Calculated properties

Co<sub>5</sub>Zr<sub>3</sub>Si (space group P-3m1), element: Si by PBEsol → surface energy of the most stable facet and termination 2.13 J m-2, WF of the most easily formed facet in its most stable termination 3.50 eV, Si fraction of the lowest-energy surface in top view 34 %
rock-salt ThN (space group Fm-3m) by r2SCAN → surface energy of the most stable facet and termination 1.25 J m-2, WF of the most easily formed facet in its most stable termination 2.23 eV
Th<sub>5</sub>BaP<sub>6</sub> (space group P-3m1) by r2SCAN → surface energy of the most stable facet and termination 0.83 J m-2, WF of the most easily formed facet in its most stable termination 2.82 eV
Y4As3Te (space group Pm-3m) by r2SCAN → surface energy of the most stable facet and termination 0.46 J m-2, WF of the most easily formed facet in its most stable termination 3.14 eV
Ni<sub>9</sub>Ra<sub>2</sub>B<sub>6</sub> (space group R-3c) by r2SCAN → surface energy of the most stable facet and termination 0.59 J m-2
AlBa<sub>2</sub>LiSi<sub>2</sub> (space group P-4m2) by r²SCAN+rVV10 → surface energy of the most stable facet and termination 0.35 J m-2, WF of the most easily formed facet in its most stable termination 1.85 eV
Ga<sub>4</sub>Zr<sub>14</sub>Sc<sub>2</sub>CsSi<sub>10</sub>Sb<sub>2</sub> (space group Cmmm) by r2SCAN → surface energy of the most stable facet and termination 0.28 J m-2, WF of the most easily formed facet in its most stable termination 1.71 eV
HfCa<sub>4</sub>O<sub>4</sub> (space group P4/nmm) by r2SCAN → surface energy of the most stable facet and termination 0.76 J m-2
PdNiTa<sub>8</sub> (space group P4/mmm), element: Pd by r2SCAN → surface energy of the most stable facet and termination 1.56 J m-2, WF of the most easily formed facet in its most stable termination 4.47 eV, Pd fraction of the lowest-energy surface in top view 76 %
CsTa8Te12 (space group P-1) by r²SCAN+rVV10 → surface energy of the most stable facet and termination 0.17 J m-2
Sr8O7 (space group P4/mmm) by r²SCAN+rVV10 → surface energy of the most stable facet and termination 0.56 J m-2
ScLaGe (space group I4/mmm) by r2SCAN → surface energy of the most stable facet and termination 0.63 J m-2, WF of the most easily formed facet in its most stable termination 2.27 eV